With HSE06, we obtain for a (001)-oriented surface of SiSn (space group P4$_{3}$22, no. 95) (H-terminated 8.9 Å slab) a valence band maximum below the vacuum level of 5.29 eV. With r2SCAN, we obtain for Mg substituting for In (site 1 of 3) in Sc2In3GaN6 (space group P3m1) (1 in 9) (remark: doubtful) an energy of substitution of -1.09 eV. Calculations on an atomically thin sheet of TaHfS2Se2 (space group Cm, monoclinic) (2 layers) with HISS (remark: doubtful) yield a work function φ of 5.47 eV. With N12, we obtain for Al-site Si in Mo$_{3}$Co$_{3}$Al$_{2}$ (space group R32, no. 155) (1/8 substitution) a mean density of states in a window of roughly ±0.4 eV centred on E$_{F}$ of 0.946 states/eV per atom. With rVV10, we obtain for neutral Nb on the vanadium site in VNbO$_{4}$ (space group P$\bar{6}$m2, no. 187) (24 atoms per supercell) an average outward displacement of the defect's nearest neighbors of 0.056 angstrom and a max. displacement of host atoms of 0.056 angstrom. With r2SCAN, we obtain for La-site Ba in La$_{2}$Ir$_{4}$Sn$_{3}$Sb (space group C222, no. 21) (1/6 substitution) an energy of substitution of 1.05 eV. With PET-OMat-S (machine-learned potential), we obtain for TaW$_{3}$N$_{4}$ (space group P$\bar{6}$m2, no. 187) an elastic modulus C$_{44}$ of 97.71 GPa, a Poisson's ratio from the Hill-averaged bulk and shear moduli of 0.324, an aggregate compressional wave velocity V$_{P}$ of 5.862 km/s, a shear sound speed (polycrystalline) of 2.989 km/s and an elastic Debye temperature θ$_{D}$ of 454.9 K. With PBEsol, we obtain for a (100) film of Ba3Pd7In2 (about 14 Å thick (on the ordered crystal's own axes), with Ga for the outermost In) (remark: doubtful: a label or description may not fit the structure that was computed) a mean nearest-neighbor separation of 2.786 angstrom, a separation of the outermost nuclei along the surface normal of 12.39 angstrom and a distance from a substituted site to the nearest host atom in the film of 2.495 angstrom. With r2SCAN50, we obtain for La$_{3}$ScO$_{6}$ (space group R$\bar{3}$, no. 148) a calculated E$_{gap}$ of 8.70 eV. Calculations on LaIr$_{2}$GeP (space group Cmme, no. 67) with optB86b-vdW yield a mean density of states in a window of roughly ±0.4 eV centred on E$_{F}$ of 0.560 states/eV per atom. Calculations on Pd-site Ag (site 1 of 4) in Pd$_{9}$Al$_{2}$Bi (space group P4/mmm, no. 123) (1/36 substitution) with PBEsol yield an energy of substitution of 0.65 eV. Calculations on V2AlC MAX phase (space group P63/mmc) with PBEsol yield a mean density of states in a window of roughly ±0.4 eV centred on E$_{F}$ of 0.543 states/eV per atom. Calculations on a (100) surface slab of Ta$_{2}$NbAl$_{2}$ (thickness ≈ 14 Å, indices referred to the ordered cell, Zn substituted for the outermost Al) with HSE06 yield a mean density of states in a window of roughly ±0.2 eV centred on E$_{F}$ of 0.607 states/eV per atom. Calculations on a (10$\bar{1}$1)-oriented surface of HfV$_{6}$Sn$_{6}$ (space group P6/mmm, no. 191) (8.3 Å thick) with HSE06 yield a mean density of states in a window of roughly ±0.2 eV centred on E$_{F}$ of 0.367 states/eV per atom. Calculations on BiSb$_{3}$Se$_{2}$Te$_{4}$ (space group Pm, no. 6) with r2SCAN+D3(BJ) (remark: doubtful: the gap is so narrow that the bands may be inverted) yield a directionally averaged hole effective mass (harmonic mean) of 0.114 m₀. With vdW-DF, we obtain for KTlInTiCl$_{6}$ (space group R3, no. 146) a mean density of states in a window of roughly ±0.4 eV centred on E$_{F}$ of 0.415 states/eV per atom, a spin polarization near E$_{F}$ of 99.66 %, a largest single-site spin moment (m$_{max}$) of 0.939 μ_B and an E$_{mix}$ (ref. Tl$_{2}$InTiCl$_{6}$ and K$_{2}$InTiCl$_{6}$, both R$\bar{3}$) of 1.014 meV atom⁻¹. With r2SCAN, we obtain for Br substituting for S (site 3 of 3) in MgLa3AlS7 (space group P63) (1 in 14) an a-axis length of 10.40 angstrom, a c lattice constant of 6.012 angstrom, a mean distance between the dopant and the closest atom of 2.490 angstrom and a volume change per atom of 0.813 %. With vdW-DF2, we obtain for PrNiO$_{2}$ (space group P4/mmm, no. 123) a net spin moment of 0.50 μB/atom. With PBEsol, we obtain for Ta$_{4}$CrW$_{3}$N$_{4}$ (space group I4mm, no. 107) a volume per atom of 11.9 Å³ per atom. Calculations on a (010)-oriented surface of NbCuTe$_{2}$ (space group P2$_{1}$/m, no. 11) (3.8 Å thick) with HSE06 yield a calculated E$_{gap}$ of 0.60 eV. Calculations on a (010)-oriented surface of TiMo$_{6}$ (space group Fmmm, no. 69) (11.1 Å thick) with PET-OMat-S (machine-learned potential) yield an E$_{surf}$ of 2.62 J/m². Calculations on Al-site Ru (next to 8 Al and 3 Mn) in γ2-Mn$_{5}$Al$_{8}$ (space group R3m, no. 160) (1/16 substitution) with r2SCAN yield a mean density of states in a window of roughly ±0.4 eV centred on E$_{F}$ of 0.447 states/eV per atom, a spin polarization near E$_{F}$ of -31.92 %, a total spin moment per cell of 30.57 μ_B and a largest single-site spin moment (m$_{max}$) of 3.518 μ_B. With r2SCAN+rVV10, we obtain for a (100)-oriented surface of Nb$_{2}$MnSi$_{2}$ (space group P4/mbm, no. 127) (9.5 Å thick) (remark: not the ground state) a mean density of states in a window of roughly ±0.2 eV centred on E$_{F}$ of 0.694 states/eV per atom, a spin polarization near E$_{F}$ of 1.21 % and a largest single-site spin moment (m$_{max}$) of 3.820 μ_B. Calculations on Nb-site Zn (6-fold site) in Nb$_{3}$Si$_{2}$ (space group P4/mbm, no. 127) (1/18 substitution) with HSE06 yield a mean density of states in a window of roughly ±0.4 eV centred on E$_{F}$ of 0.380 states/eV per atom. Calculations on a neutral vacancy on the Sr sublattice (next to 6 Au, 3 Ga and 3 Mg) in Sr$_{3}$Mg$_{2}$Au$_{4}$Ga$_{2}$ (space group P$\bar{3}$m1, no. 164) (44 atoms per supercell) with r2SCAN yield an average outward displacement of the defect's nearest neighbors of -0.510 angstrom and a max. displacement of host atoms of 1.721 angstrom. Calculations on N-site O in Fe$_{6}$Ga$_{2}$N (space group P4/mmm, no. 123) (1/4 substitution) with HSE06 yield a total spin moment per cell of 63.85 μ_B and a largest single-site spin moment (m$_{max}$) of 3.066 μ_B. Calculations on Ba$_{4}$SrIn$_{6}$ (space group P$\bar{6}$m2, no. 187) with r2SCAN+rVV10 yield a mean density of states in a window of roughly ±0.4 eV centred on E$_{F}$ of 0.645 states/eV per atom. With r2SCAN, we obtain for the (010) surface of Y6AsSe5 (space group C2/m) (12.1 Å film) a mean nearest-neighbor separation of 2.822 angstrom, a slab thickness d between the centres of the outermost atoms of 10.43 angstrom and a shortest interatomic distance d$_{min}$ of 2.749 angstrom. Calculations on Zn4SSeTe2 (space group Pmm2) with HISS yield a calculated width of the largest electronic gap close to E$_{F}$ of 2.224 eV and a calculated energy gap between occupied and unoccupied states of 2.224 eV. With r2SCAN, we obtain for a neutral vacancy on the N sublattice in Cr$_{2}$RhN (space group P$\bar{6}$m2, no. 187) (36-atom host supercell, chemical potentials taken from the elemental phases) a formation energy E$_{f}$ of 2.90 eV. Calculations on a (100)-oriented surface of Ba$_{5}$SSe$_{4}$ (space group Immm, no. 71) (9.2 Å thick) with HISS yield a calculated E$_{g}$^dir of 3.109 eV. Calculations on Ta substituting for Ti in TiIrZn2 (space group F-43m) (1 in 8) with PET-OMAD-S (machine-learned potential) yield an energy of substitution of 0.62 eV.